| Formula | Symmetry | Theory | Largest site-resolved magnetic moment [μB] | Volume magnetization μ_0M [T] | Ferromagnetic stabilization energy relative to the lowest competing magnetic order [meV per magnetic atom] |
|---|---|---|---|---|---|
| Sr2FeRuO6 | C2/m | r2SCAN+U | 3.92 | 0.00 | -68 |